Formula, Method, Computed energy band gap [eV], measured
moganite (SiO2), DFT-r2SCAN, 6.58, "SiO2 (amorphous, fused silica): band gap = 9.0 eV (298 K)"